First-principles data

Task: estimate the SevenNet-0 (machine-learned potential) result for a neutral native O interstitial in orthorhombic LaTaN2O [Pbcm] (40-atom cell, from the pure elements).
Answer: ΔE_f -0.13 eV